DFT results

We ran DFT-HSE06 on TaCrSe4 in Cmmm and found that its calculated VBM–CBM gap is 0.00 eV.

We ran PET-OMAD-S (machine-learned potential) on ZnHgCdTe3 in P3m1 and found that its VRH shear modulus G is 14.11 GPa, its Young's modulus E in the Hill approximation is 38.09 GPa, its C11 is 63.75 GPa, its C12 is 31.40 GPa, its C13 is 29.43 GPa and its C33 is 72.26 GPa.

When PbNb2O6 in R3 (+0.5% biaxial strain in the (0001) plane) is calculated with DFT-PBE, the a is 10.68 Å, the c-axis lattice parameter is 11.83 Å, the density is 6.249 g cm⁻³, the mean nearest-neighbour distance is 1.973 Å, the minimum first-shell distance around O is 1.818 Å and the d_max from O to its first coordination shell is 2.336 Å. As measured, unstrained PbNb2O6 (phase not stated) has a density of 6.6 g/cm³ (298 K).

We ran EAM (force field) on AgCo in Pm-3m (remark: without LO-TO splitting) and found that its highest optical phonon frequency at Γ is 211 cm^-1.